Computed values

Task: estimate the SevenNet-l3i5 (machine-learned potential) result for Al2Ga2S5Se (C2).
Answer: softest optical mode frequency at q = 0 (negative if unstable) 66.42 cm⁻¹

Task: estimate the r²SCAN result for ZrAuAg2 (Pmm2).
Answer: formation energy from the elements -0.19 eV per atom

Task: estimate the DFT-LDA result for MgCN2 (magnesium cyanamide) (R-3m) (ε_[0001] = +2%, uniaxial).
Answer: calculated band gap 3.42 eV

Task: estimate the r2SCAN+D3(BJ) result for Zn4Hf3SnO12 (P-1) (remark: doubtful: it includes the strain energy of another functional's geometry).
Answer: mixing energy relative to ZnHfO3 and ZnSnO3 in the Pnma structure 0.011 meV/atom